First-principles data

Calculations on HfCrAl4 (001) in Pmma (6.6 Å film) with HSE06 yield a work function Φ of 4.34 eV.